{"formula": "CClN", "sg": "I4mm, tetragonal", "case": "at 3 GPa", "xc": "HSE06+D3", "unit-cell parameter a [Å]": 4.561, "cell length c [Å]": 5.485, "mass density [g cm⁻³]": 1.789, "average nearest-neighbor distance [Å]": 1.302, "shortest Cl–neighbor distance in the first coordination shell [Å]": 1.595, "d_max from Cl to its first coordination shell [Å]": 1.595}
{"formula": "β-brass (CuZn)", "sg": "Pm-3m", "case": "+1.5% biaxial strain in the (111) plane", "xc": "DFT (PBEsol)", "unit-cell parameter a [Å]": 2.934, "mass density [g cm⁻³]": 8.477, "average nearest-neighbor distance [Å]": 2.502, "shortest Cu–neighbor distance in the first coordination shell [Å]": 2.502, "d_max from Cu to its first coordination shell [Å]": 2.554, "out-of-plane strain normal to (111) [%]": -0.847, "measured": "unstrained CuZn (CsCl type (B2), Pm-3m): a = 2.951 Å; unstrained CuZn (zhanghengite, Pm-3m): density 8.32 g/cm³ (calculated from X-ray cell)"}
{"formula": "FePdNi", "sg": "C2/m, monoclinic", "xc": "DFT (r2SCAN)", "unit-cell parameter a [Å]": 8.518, "unit-cell edge length b [Å]": 3.532, "cell length c [Å]": 5.345, "mass density [g cm⁻³]": 9.675, "average nearest-neighbor distance [Å]": 2.506, "angle β between the conventional lattice vectors a and c [°]": 109.4}
{"formula": "beta-chromium heminitride", "case": "-1.6% uniaxial strain along [0001]", "xc": "DFT (r2SCAN)", "unit-cell parameter a [Å]": 4.792, "cell length c [Å]": 4.313, "mass density [g cm⁻³]": 6.854, "average nearest-neighbor distance [Å]": 1.913, "shortest Cr–neighbor distance in the first coordination shell [Å]": 1.907, "d_max from Cr to its first coordination shell [Å]": 1.934, "measured": "unstrained Cr2N (hexagonal close-packed, N superlattice, P-31m): a = 4.759, c = 4.438 Å (Cr-rich end of homogeneity range); unstrained Cr2N (hexagonal, P-31m): density 6.51 g/cm³ (theoretical)"}
{"formula": "NbMo₃CN₃", "sg": "P3m1, trigonal", "xc": "DFT (r2SCAN)", "unit-cell parameter a [Å]": 2.895, "cell length c [Å]": 11.45, "mass density [g cm⁻³]": 8.688, "average nearest-neighbor distance [Å]": 2.164}
{"formula": "Mn₃Co₃Ni₂", "sg": "Immm, orthorhombic", "case": "+2% biaxial strain in the (100) plane", "xc": "DFT (PBEsol)", "unit-cell parameter a [Å]": 2.840, "unit-cell edge length b [Å]": 3.945, "cell length c [Å]": 15.71, "mass density [g cm⁻³]": 8.658, "average nearest-neighbor distance [Å]": 2.410, "shortest Mn–neighbor distance in the first coordination shell [Å]": 2.394}
{"formula": "W₃MoO₁₂", "sg": "Cm, monoclinic", "xc": "DFT (r2SCAN)", "unit-cell parameter a [Å]": 10.72, "unit-cell edge length b [Å]": 10.74, "cell length c [Å]": 3.903, "mass density [g cm⁻³]": 6.203, "average nearest-neighbor distance [Å]": 1.786, "angle β between the conventional lattice vectors a and c [°]": 90.03}
{"formula": "C₆H₆N₂OS₂", "sg": "P2₁, monoclinic", "case": "at 1 GPa", "xc": "r2SCAN+D3(BJ)", "unit-cell parameter a [Å]": 8.915, "cell length c [Å]": 9.873, "mass density [g cm⁻³]": 1.727, "average nearest-neighbor distance [Å]": 1.213, "shortest H–neighbor distance in the first coordination shell [Å]": 1.012, "d_max from H to its first coordination shell [Å]": 1.083}